At the DFT-PBEsol level, polar orthorhombic (Pca21) HfO2 with Sc on 6.25% of the cation sites, compensating vacancies on 1.56% of the O sites and uncompensated vacancies on 1.56% of the O sites (stress-free, one quasi-random Hf30Sc2O62 cell) (remark: not checked against measurements) shows a mean static dielectric constant at fixed strain of 22.3, an average high-frequency dielectric constant ε∞ of 5.31, a static dielectric constant along the long a axis at fixed strain of 19.8, a static relative permittivity εr along the b axis at constant strain of 24.1 and an ε33^S (static, polar axis c) of 23.0. According to ωB97M-V//ωB97X-D3(BJ), the gas-phase dissociative ionization e⁻ + BCl(OH2) → B(OH2) + Cl⁺ + 2 e⁻ (remark: not checked against measurements) has a thermodynamic threshold (T = 0 K) of 18.20 eV.